Q: What does DFT (r2SCAN) give for a Zn atom (bonded to 4 O; 3.98 Å from the defect) at an O vacancy (charge 0; the missing O was bonded to 2 Ga and 1 Zn; nearest metals Ga at 1.4 Å, Ga at 1.5 Å, Zn at 2.1 Å, Ga at 2.8 Å and Ga at 3.7 Å) in amorphous phase of In-Ga-Zn-O with 2:1:1 cation stoichiometry (remark: not checked against measurements; a learned potential made the glass; with the core hole its sign may differ)?
A: The initial-state Zn 1s core-level binding energy shift relative to the Zn average in the defect-free film is -0.25 eV and the initial-state ΔBE(Zn 1s) vs. the same atom without the defect is -0.02 eV.

Task: estimate the rev-vdW-DF2//r2SCAN+rVV10 result for the reaction O-H* + HfCl4 → O-HfCl3* + HCl at a full inhibitor layer of iodoethane (bound by EtI → C2H5* + I*; 1.7 per nm²), less one molecule per cell, on amorphous HfO₂ surface bearing 6.7 OH groups per nm² (lateral cell area: 1.19 nm²) (remark: not checked against measurements; one patch of a glass that a learned potential made).
Answer: ETS relative to the separated reactants -0.67 eV, activation barrier relative to the adsorbed state 1.39 eV, transition-state energy difference between the inhibited and uninhibited surfaces (inhibited − uninhibited, each at its best site) 0.65 eV, ΔE, separated reactants → adsorbed products -1.28 eV and E(separated products) − E(separated reactants) -0.73 eV